Simulation summary

Q: What does DFT-PBEsol give for hemimorphite (H2O5SiZn2)?
A: The orientationally averaged effective hole mass (harmonic average) is 2.572 m_0.

Q: What does DFT-PBEsol give for hedenbergite (CaFeO6Si2) (remark: doubtful: the gap is so narrow that the bands may be inverted)?
A: The orientationally averaged effective hole mass (harmonic average) is 2.931 m_0.

Task: estimate the WC result for YScInN3 in Imm2 (on the lattice of YScGaN3).
Answer: orientationally averaged effective hole mass (harmonic average) 0.542 m_0

Q: What does DFT-PBEsol give for F6Na3Y in Fm-3m, cubic (remark: doubtful)?
A: The orientationally averaged effective hole mass (harmonic average) is 4.584 m_0.

Q: What does GFN1-xTB (tight binding) give for AlB3N4 in Imm2, orthorhombic (at 6 GPa) (remark: doubtful)?
A: The orientationally averaged effective hole mass (harmonic average) is 1.327 m_0.

Q: What does DFT-PBEsol give for CaCl6PbSn in P312, trigonal (-2.4% biaxial strain in the (0001) plane)?
A: The orientationally averaged effective hole mass (harmonic average) is 0.882 m_0, the E_strain is 3.351 meV per atom and the half-trace of the in-plane stress tensor (compression negative) is -0.699 GPa.

Q: What does GLLB-SC give for HfO6Zr2 in P-3m1, trigonal (at 2 GPa)?
A: The orientationally averaged effective hole mass (harmonic average) is 0.834 m_0.

Task: estimate the DFT-PBE result for InN4ScY2 in R-3m, rhombohedral.
Answer: orientationally averaged effective hole mass (harmonic average) 0.435 m_0, Voigt–Reuss–Hill shear modulus 98.72 GPa, aggregate Young's modulus Y (VRH) 247.3 GPa, C11 323.9 GPa and C12 98.65 GPa

Q: What does r²SCAN+rVV10 give for Al5As3GaP3 in P3m1, trigonal?
A: The orientationally averaged effective hole mass (harmonic average) is 0.321 m_0.

Task: estimate the rSCAN result for Sc6Se2Te7 in C2/m, monoclinic.
Answer: orientationally averaged effective hole mass (harmonic average) 0.306 m_0

Task: estimate the DFT-PBE result for Br5Na2Rb3 in I4/mmm, tetragonal (+1.5% biaxial strain in the (001) plane).
Answer: orientationally averaged effective hole mass (harmonic average) 1.816 m_0, E_strain 1.582 meV per atom and half-trace of the in-plane stress tensor (compression negative) 0.428 GPa

Task: estimate the DFT (r2SCAN) result for GeHfO14Sc4Si2 in Cm, monoclinic (on the lattice of In4HfGeSi2O14) (remark: doubtful).
Answer: orientationally averaged effective hole mass (harmonic average) 4.554 m_0

Task: estimate the DFT-PBEsol result for NaCl-type MgSe.
Answer: orientationally averaged effective hole mass (harmonic average) 0.344 m_0

Q: What does DFT-PBE give for BaO2Sr in R-3m, rhombohedral (remark: doubtful)?
A: The orientationally averaged effective hole mass (harmonic average) is 1.102 m_0.

Q: What does DFT-PBEsol give for GaIn3N6Sc2 in Cm, monoclinic (-2.4% biaxial strain in the (001) plane)?
A: The orientationally averaged effective hole mass (harmonic average) is 0.824 m_0 and the half-trace of the in-plane stress tensor (compression negative) is -9.575 GPa.

Task: estimate the DFT-PBE result for Mg4N4Zr in P-43m, cubic (+0.5% biaxial strain in the (001) plane).
Answer: orientationally averaged effective hole mass (harmonic average) 1.259 m_0, E_strain 0.493 meV per atom and half-trace of the in-plane stress tensor (compression negative) 1.251 GPa